DFT results

When fluorite-type PtAl2 in Fm-3m is calculated with DFT-PBEsol, the DOS within ~0.2 eV of EF is 0.391 states/eV per atom and the Fermi velocity averaged over the Fermi surface is 9.964 10⁵ m/s.

When triclinic FeO₅RuTi in P1̄, #2 is calculated with PBE+U, the maximum site-projected spin moment is 3.690 μB.

When rhombohedral HgPSe₂ in R3̄m, #166 (at 1.5 GPa) is calculated with PW91, the DOS within ~0.2 eV of EF is 0.484 states/eV per atom and the Fermi velocity averaged over the Fermi surface is 6.908 10⁵ m/s.

When hexagonal GePt in P6₃/mmc, #194 is calculated with DFT-PBEsol (remark: doubtful: it includes the strain energy of another functional's geometry), the E − E(Pnma) is 52.85 meV atom⁻¹.